DFT results

Formula, Space group, Functional, Energy of mixing from Mg2Sr and Mg2Er in the Fd-3m structure [meV/atom]
Mg₄SrEr, I4̄m2, PET-OMat-S (machine-learned potential), 39.47